Computed values

- CoCp2 adsorbed on fluorinated wurtzite ZnO(10-10), with 11.9 F per nm², coverage 0.75 × 10¹⁴ cm⁻², molecular state: r2SCAN+rVV10 (remark: a self-trapped state could be lower; the gap nearly closes, so it's sensitive to the cell and method; the surface is metastable, as it has a lower form) E_ads,nl (nonlocal dispersion part of the adsorption energy) -0.51 eV
- amorphous phase of In-Ga-Zn-O with 4:1:1 cation stoichiometry, Zn atom (bonded to 5 O at 1.93 to 2.31 Å), defect-free quenched configuration #1: LAK on r2SCAN geometries (remark: such values missed their lab check; a learned potential made the glass) ⁶⁷Zn quadrupole coupling constant (C_Q) -20.7 MHz
- ruthenium (Ru) (P6_3/mmc), Ru-site As at the energy barrier top for 1/3[-12-10] shear on (10-10): DFT-r2SCAN (remark: not checked against measurements) ΔE_seg (site adjacent to the fault plane, nearest position, negative = segregation favored) -0.667 eV, minimum segregation energy among sites near the fault, negative if attractive -0.856 eV
- alpha-quartz silica (P3_221), He at an interstitial site (He_i), in the lowest-lying minimum on its diffusion path: DFT-HSE06 (remark: not checked against measurements) lowest principal elastic dipole moment at charge 0 (positive sign: defect expands the lattice) 0.3 eV, P2 (q = 0), elastic dipole tensor eigenvalue with P1 ≤ P2 ≤ P3 (positive for expansion) 1.7 eV, maximum eigenvalue of the elastic dipole tensor Pij for q = 0 (positive = expansive) 3.4 eV
- intermediate of the gas-phase silylation Ir(acac)(cod) + SiH4 → Ir(SiH3)(cod) + Hacac, singlet, whose only reacting bonds are the old Ir-O and the new Ir-Si; Hacac: acetylacetone (enol), acac: acetylacetonate, cod: 1,5-cyclooctadiene: PW6B95-D3(BJ)//ωB97X-D3(BJ) (remark: not checked against measurements) H − H(separated reactants) at 298 K -23.9 kJ/mol
- 3-layer stack of GaSe in AbbA CaaC AccA stacking, atomic planes listed from the bottom, A/B/C for anions and a/b/c for cations: r2SCAN+rVV10 (remark: not checked against measurements) projected weight of the lowest-energy conduction band state on layer 2 from the bottom 41 %, projected weight of the lowest-energy conduction band state on layer 3 from the bottom 30 %
- ordered Hf0.5Zr0.5O2 (Pc), N-vacancy pair (NO–VO), polar o-phase, alternating Hf/Zr (001) layers, q = +3, 3-coordinate O site, defect point group C1: DFT-r2SCAN length of the defect's N-O bond 1.514 Å, total spin magnetic moment 0 μ_B
- a-InZnO (In:Zn = 1:2), O atom (bonded to 1 In and 3 Zn; 3.08 Å from the defect) at interstitial H (charge -1; as H on metal; nearest metals Zn at 1.6 Å, In at 2.0 Å, Zn at 2.3 Å, Zn at 2.8 Å and In at 3.3 Å): DFT-r2SCAN (remark: such values missed their lab check; a learned potential made the glass; usually not the lowest form at this charge) ¹⁷O quadrupole coupling constant (C_Q) -1.51 MHz, electric-field-gradient (EFG) asymmetry η 0.67
- a-InZnO (In:Zn = 1:1), O atom (bonded to 3 In and 1 Zn at 2.03 to 2.41 Å), defect-free quenched configuration #1: HSE06 on r2SCAN geometries (remark: such values missed their lab check; a learned potential made the glass) ¹⁷O quadrupole coupling constant (C_Q) 4.23 MHz
- reaction Rh(acac)(cod)(g) + 41/6 Zn(C2H5)2(g) → Rh(s) + 41/6 Zn(g) + CH2CO(g) + 56/3 C2H4(g) + CO(g) + 16/3 H2(g), acac: acetylacetonate, cod: 1,5-cyclooctadiene: rev-vdW-DF2 (remark: this method missed its lab check, putting depositions too far uphill) electronic contribution to the reaction energy 18.96 eV, Gibbs free energy change at 200 °C for gaseous reactants and products each at 1 bar 0.51 eV, Gibbs free energy change at 300 °C for gaseous reactants and products each at 1 bar -2.87 eV, Gibbs free energy change at 400 °C for gaseous reactants and products each at 1 bar -6.23 eV
- β-YAl3 (R-3m), r2SCAN structure: DFT-HSE06 ρλ along the a axis at constant λ 20.2 ×10⁻¹⁶ Ω m², resistivity–mean free path product for transport along c, constant-λ approximation 18.0 ×10⁻¹⁶ Ω m², ρλ product (constant mean free path, from the direction-averaged conductivity) 19.4 ×10⁻¹⁶ Ω m²
- amorphous Si3N4, reaction Si-N + HF → Si-F + H-N of one molecule with one Si-N bond, at one 1.74 Å bond picked as typical, with the attacked Si bonded to 4 N, and the leaving N to 3 Si at angles of 109° and 130° to the bond: r2SCAN+rVV10 (remark: this method missed its lab check on reaction energies; a learned potential made the glass; the molecule splits at another bond first; the attacked bond doesn't fully break) reaction energy relative to the gas-phase molecule and the pristine glass (negative = exothermic) 0.18 eV
- cyclo[CCHCCHCH] adsorbed on N-terminated ε-TaN(10-11): RPBE//rev-vdW-DF2 (remark: the same calculation in rev-vdW-DF2 missed its lab check) E_form using CH4 gas and H2 gas as references 6.79 eV
- zinc-blende Si0.5Ge0.5, vanadium at an interstitial site, chemically ordered alloy, most stable configuration at every charge state: DD-r2SCAN (remark: not checked against measurements) relaxation volume ΔV_rel of the +2 charge state, Fermi energy at the valence band edge 10.6 Å3, defect relaxation volume in charge state +2 at EF = E_CBM 5.3 Å3, change in formation energy per unit tensile biaxial strain in the (001) plane for charge state +2 with the Fermi level at the valence band maximum -74 meV/%, first derivative of the defect formation energy with respect to tensile strain, [110] uniaxial stress, q = +2, Fermi level pinned at the top of the valence band -36 meV/%
- wurtzite AlN alloyed with Li and Ti at 4.17% and 8.33% of the cation sites, respectively, σ = 0, single SQS configuration, Al42Ti4Li2N48: DFT-r2SCAN (remark: not checked against measurements) unit-cell edge length a 3.132 Å, c-axis length 4.983 Å
- bare (100)-oriented silicon surface with asymmetric dimers in a primitive (2×2) pattern, surface Si atom (bonded to 3 Si, and to C of the adsorbate; 0.5 Å below the adsorbate-free surface's top heavy atom) beside reacted CF3COOH (split into C2F3O2 (on Si) and H (on Si)), adsorption density 0.85 nm⁻²: r2SCAN ΔSCF on r2SCAN+rVV10 geometries (remark: other products may be lower) Si 2p3/2 core-electron binding energy (CEBE) from the adsorbate-free substrate's vacuum level on a scale anchored to one measured line 104.15 eV, Si 2p3/2 binding energy shift relative to the substrate peak -0.09 eV, initial-state component of the Si 2p3/2 binding energy shift with respect to the substrate line -0.17 eV, final-state (screening) contribution to the Si 2p3/2 binding energy shift from the substrate line 0.08 eV
- wurtzite ZnO with Be on 8.33% of the cation sites, (0001) film at +2% biaxial strain, one quasi-random Zn44Be4O48 cell: DFT (LDA) (remark: not checked against measurements) thickness coupling coefficient kt² 11.3 %
- indium antimonide (InSb) (F-43m), 1/2[1-10](111) slip, slip between the closely spaced atomic planes (glide set): HSE06 on r2SCAN geometries (remark: not checked against measurements; the cell has little or no gap) unstable stacking fault energy γ_usf with relaxation only normal to the slip plane 2332 mJ/m²
- N2 on amorphous Al2O3 bearing 7.2 nm⁻² F, coverage 0.90 × 10¹⁴ cm⁻², molecular state: ωB97M-V//r2SCAN+rVV10 (remark: not checked against measurements; one small patch, and a learned potential made the glass; the surface is metastable, as it has a lower form) adsorption energy (negative if bound) -0.37 eV
- the gas-phase ion-pair formation e⁻ + LaI2(OH) → LaI(OH)⁺ + I⁻ + e⁻: r2SCAN-D4//ωB97X-D3(BJ) (remark: not checked against measurements) reaction threshold energy from thermochemistry at 0 K 6.35 eV
- silicon carbide (SiC) (F-43m), recoil event initiated on the carbon sublattice, T = 0 K, N = 184 atoms, CN = 4 (Si), PKA direction [0.75 0.4 1], 54° off the PKA→Si bond vector, impact parameter b = 1.0 Å to C 2.9 Å ahead: r2SCAN molecular dynamics maximum PKA displacement at a recoil energy of 11.9 eV 1.61 Å, maximum PKA displacement at a recoil energy of 14.3 eV 1.97 Å, maximum PKA displacement at a recoil energy of 17.2 eV 2.88 Å, maximum PKA displacement at a recoil energy of 20.6 eV 3.49 Å, maximum PKA displacement at a recoil energy of 24.8 eV 4.49 Å, maximum PKA displacement at a recoil energy of 27.1 eV 5.86 Å
- CH3CCHCCH(ads) → CH2CCHCCH(ads) + H(ads) on CoAl(110) with mixed Al/Co termination: harmonic transition-state theory on optB88-vdW//rev-vdW-DF2 (remark: the same calculation in rev-vdW-DF2 missed its lab check on barriers) log10 k_fwd (s⁻¹) at 200 °C 4.5, log10 k_fwd (s⁻¹) at 300 °C 5.8, log10 k_fwd (s⁻¹) at 400 °C 6.8, log10 of the reverse reaction rate per site in s⁻¹ at unit coverages and 300 °C 3.1
- amorphous phase of In-Ga-Zn-O with 1:2:1 cation stoichiometry, O atom (bonded to 2 In and 2 Ga; 3.93 Å from the defect) at an O vacancy (charge 0; the missing O was bonded to 1 In, 2 Ga and 1 Zn; nearest metals Ga at 1.6 Å, In at 1.7 Å, Ga at 2.5 Å, Zn at 2.6 Å and In at 3.8 Å): DFT-r2SCAN (remark: such values missed their lab check; a learned potential made the glass; the sign means little, as η is near 1) ¹⁷O quadrupole coupling constant (C_Q) 2.30 MHz, electric-field-gradient (EFG) asymmetry η 0.93
- F on O's site in amorphous Ga-Zn oxide (Ga:Zn = 1:5), mean over sites, Fermi level at the conduction band minimum, against ½F2 and ½O2: DFT-HSE06 (remark: a learned potential made the glass; not checked against measurements) formation energy in charge state +1 -0.51 eV
- amorphous InGaZnO4 of low density (5.53 g/cm³), O atom (neighbours Ga at 1.82 Å (which has 3 O), Zn at 1.89 Å (4 O), Zn at 1.97 Å (4 O); 3.32 Å from the defect) at an O vacancy (charge +1; the missing O was bonded to 2 In and 1 Ga; nearest metals In at 2.0 Å, Ga at 2.0 Å, In at 2.7 Å, Ga at 2.9 Å and Zn at 3.3 Å): LAK on r2SCAN geometries (remark: not checked against measurements; a learned potential made the glass; this form is never the stable one in HSE06) ¹⁷O isotropic hyperfine coupling constant -39.2 MHz, smallest-magnitude principal value of the ¹⁷O hyperfine tensor -26.2 MHz, intermediate-magnitude principal component of the oxygen-17 hyperfine interaction -27.1 MHz, ¹⁷O HFC tensor principal value of greatest magnitude -64.3 MHz
- the aqueous cleavage of the Si-O bond of Si(OH)3-OH by HO2⁻ (keeping its O-O bond), 3 further explicit waters, etchant at 1 mol/L, associative path: r2SCAN-D4/SMD//B3LYP-D4 (remark: this method missed its lab check; the change with temperature is unreliable) log10 of the per-bond transition state theory rate in s⁻¹ at 80 °C in 1 M etchant 4.6
- HCO(ads) → CH(ads) + O(ads) on NiAl(110) with mixed Al/Ni termination: r2SCAN+rVV10//rev-vdW-DF2 (remark: the same calculation in rev-vdW-DF2 missed its lab check) barrier height from the adsorbed reactant to the transition state 0.58 eV
- p(2×2)-O/Ir(111) (0.25 ML, fcc hollow), B atom (bonded to 3 F, and to O of the surface) of intact adsorbed BF3, adsorption density 0.98 nm⁻²: RPBE ΔSCF on r2SCAN+rVV10 geometries (remark: not checked against measurements; a bond of the surface opens) B 1s CLS relative to B coordinated to 3 F in an isolated BF3 molecule, with the pre-adsorption surface work function added -4.71 eV
- ZrCl4 + CH3OH → Zr(CH3O)Cl3 + HCl (gas-phase protonolysis): ωB97M-V//ωB97X-D3(BJ) Eckart tunneling correction factor for the highest transition state at 100 °C 1, Eckart tunneling correction factor for the highest transition state at 200 °C 1, Eckart tunneling correction factor for the highest transition state at 300 °C 1, Eckart tunneling correction factor for the highest transition state at 400 °C 1
- monoclinic zirconia, Ge-O pair (Ge_Zr–O_i), q = +2, 3-fold coordinated O site, host O–Zr bond lengths 2.05–2.16 Å: DFT-r2SCAN (remark: such values missed their lab check) O 1s XPS binding energy shift from the pristine host (initial-state approximation, one atom 1.4 Å away from the defect center) 2.34 eV, O 1s XPS binding energy shift from the pristine host (initial-state approximation, one atom 1.8 Å away from the defect center) 2.78 eV, O 1s XPS binding energy shift from the pristine host (initial-state approximation, one atom 2.0 Å away from the defect center) 0.99 eV, O 1s XPS binding energy shift from the pristine host (initial-state approximation, one atom 2.1 Å away from the defect center) 3.02 eV, O 1s XPS binding energy shift from the pristine host (initial-state approximation, one atom 2.2 Å away from the defect center) 0.98 eV, O 1s XPS binding energy shift from the pristine host (initial-state approximation, one atom 2.8 Å away from the defect center) 0.66 eV
- amorphous phase of In-Ga-Zn-O with 1:1:2 cation stoichiometry, 12 O atoms (those within 4 Å of the defect) at an O vacancy (charge +2; the missing O was bonded to 2 Ga and 1 Zn; nearest metals Ga at 1.7 Å, Zn at 1.9 Å, Ga at 1.9 Å, Zn at 3.3 Å and In at 3.3 Å): DFT-r2SCAN (remark: not checked against measurements; a learned potential made the glass; the structure isn't a minimum in HSE06; includes a lasting rearrangement of the glass; without the cell's charged background, about 0.2 eV higher per unit of positive charge) average O 1s XPS binding-energy shift (initial-state approximation, referenced to the same atoms without the defect) 0.38 eV
- a-InZnO (In:Zn = 2:1), In atom (bonded to 5 O; 3.99 Å from the defect) at interstitial H (charge -1; as a hydroxyl; nearest metals Zn at 2.2 Å, In at 2.6 Å, Zn at 2.9 Å, In at 3.1 Å and In at 3.1 Å): LAK on r2SCAN geometries (remark: such values missed their lab check, which had only other elements; a learned potential made the glass; the structure isn't a minimum in HSE06; it may ionize in a larger cell; metals trap two of the electrons, and in HSE06 such forms are almost never as stable as charge +1; includes a lasting rearrangement of the glass) ¹¹⁵In C_Q 182 MHz